{"formula": "amorphous In-Zn oxide (In:Zn = 1:1)", "case": "In atom (bonded to 6 O and 1 H; to 6 O without the defect; 2.07 Å from the defect) at an O vacancy holding two H (charge 0; as two H on metals; the missing O was bonded to 2 In and 2 Zn; nearest metals Zn at 2.0 Å, In at 2.1 Å, Zn at 2.5 Å, In at 2.7 Å and In at 3.4 Å)", "xc": "HSE06 on r2SCAN geometries", "remark": "such values missed their lab check, which had only other elements; a learned potential made the glass; the structure isn't a minimum in HSE06", "C_Q(¹¹⁵In) [MHz]": -243}
{"formula": "aqueous cleavage of the Ti-N bond of Ti(OH)3-NHTi(OH)3 (a cluster model of the oxidised surface of a nitride of Ti) by two HF", "case": "3 additional explicit water molecules, 1 M preassociated etchant, incoming ligand binds to the metal first", "xc": "B3LYP-D4/C-PCM", "remark": "this method missed its lab check; the metal has fewer neighbors than in many solids, so may react far more easily than its film; the metal may hold too few waters; ωB97M-V's barriers on metals are below measured ones; forms with a further bridge, which can be much lower, were left out", "free energy rise between the two structures that determine the ωB97M-V barrier (25 °C) [kJ mol⁻¹]": 32.5}
{"formula": "the gas-phase dissociation Hf(OMe)4(thf) → Hf(OMe)4 + THF", "case": "thf: tetrahydrofuran", "xc": "B2GP-PLYP-D3(BJ)//ωB97X-D3(BJ)", "remark": "not checked against measurements", "0 K bond dissociation energy [eV]": 0.61}
{"formula": "clean rutile SnO2(110) slab", "case": "ordered monolayer of the phosphonic acid C12H11O3P (R-PO(OH)2 → RPO3H* + H*, R = biphenyl-4-yl, H* on a surface anion), 4.66 molecules per square nanometre, with 2 in the computational cell", "xc": "rev-vdW-DF2", "remark": "not checked against measurements; sensitive to the slab's thickness; not every molecule is bonded to the surface; protons moved, so the layer isn't quite the equation's product", "energy change per molecule on reaction of the gas with the uncoated surface (negative if energy is released) [eV]": -3.10, "grafting energy per unit area from the vapour onto the ungrafted surface (negative = favourable) [eV/nm²]": -14.5}
{"formula": "a 5-atom Bi cluster on hydroxylated α-Al2O3(0001), with 15.3 bridging OH per nm²", "case": "lowest flat-lying form", "xc": "r2SCAN+rVV10", "remark": "the flat form isn't level", "d_min(Bi-Bi) in the cluster [Å]": 2.84, "nearest-neighbour distance to surface H [Å]": 2.72, "Bader charge transfer from the cluster to the support (positive when the cluster loses electrons) [e]": 0.11, "sum of the Hirshfeld spin moments of the cluster atoms [Bohr magnetons]": 0.9, "E_adh, frozen free-cluster reference (positive = bound) [eV]": 1.19}
{"formula": "amorphous In-Ga-O with In:Ga = 1:2", "case": "O atom (bonded to 1 In and 2 Ga; 2.70 Å from the defect) at an O vacancy holding one H (charge +1; as H on metal; the missing O was bonded to 3 Ga; nearest metals Ga at 1.9 Å, Ga at 1.9 Å, Ga at 2.6 Å, In at 3.2 Å and Ga at 3.3 Å)", "xc": "HSE06 on r2SCAN geometries", "remark": "such values missed their lab check; a learned potential made the glass", "¹⁷O NMR quadrupolar coupling parameter C_Q [MHz]": 4.86}
{"formula": "association complex formed by MoH2Cl2 and AlH3 in the gas phase before they exchange ligands to yield MoH3Cl and AlH2Cl", "case": "on the triplet surface", "xc": "ωB97X-D3(BJ)", "net spin population on the first reactant fragment": 1.91}
{"formula": "near-interface Si vacancy in Si3N4/Si(001)", "case": "1.2 Å into the Si from interface 1, at a site bonded to 2 N + 2 Si, Fermi level at the VBM of Si, against Si", "xc": "r2SCAN", "remark": "one site in one model; the defect moves or rebonds away from this site; includes a wider rearrangement of the stack; its rebonding leaves an atom further out short of a bond; not checked against measurements", "defect formation energy E_f for q = 0 [eV]": 1.61, "defect formation energy E_f for q = -1 [eV]": 2.26, "defect formation energy E_f for q = -2 [eV]": 3.53}